{"compound": "Ni9ZnSb2", "space_group": "I4/mmm, tetragonal", "system": "I4/mmm-ordered, unlike-pair fraction 67%", "method": "PET-OMat-S (machine-learned potential)", "Hill shear modulus [GPa]": 72.70, "modulus of elasticity (Hill average) [GPa]": 190.9, "highest zone-center phonon frequency of the computed cell [cm-1]": 277.8, "total energy with respect to the P4/mmm-ordered phase [meV per atom]": -0.460, "ν_H": 0.313, "longitudinal wave velocity of the polycrystalline aggregate [km s⁻¹]": 5.343}
{"compound": "HfTaSe3Te", "space_group": "Pm, monoclinic", "method": "r²SCAN+rVV10", "unit-cell parameter a [Å]": 6.341, "lattice parameter b [Å]": 3.653, "unit-cell parameter c [Å]": 12.80, "density ρ [g/cm3]": 8.110, "mean nearest-neighbour distance [Å]": 2.647, "angle between the a and c axes of the conventional cell [degrees]": 90.11}
{"compound": "YLuTa2O8", "space_group": "I-4, tetragonal", "method": "PBEsol", "calculated minimum direct energy gap [eV]": 4.468}
{"compound": "BaMo2O4", "space_group": "Imma, orthorhombic", "method": "SCAN+rVV10", "calculated minimum direct energy gap [eV]": 1.346}